RPBE on r²SCAN geometries predicts that dissolved Sc in TaN (space group P-6m2) (rich limits set by the pure elements or spontaneous vacancies, ignoring other compounds) (remark: the same calculation in r2SCAN missed its lab check) has a Q (V_Ta mechanism, equilibrium, Ta-rich, from the most stable site) of 6.17 eV and an equilibrium activation energy for diffusion by the Ta vacancy mechanism, relative to its most stable site (N-rich limit) of 4.28 eV.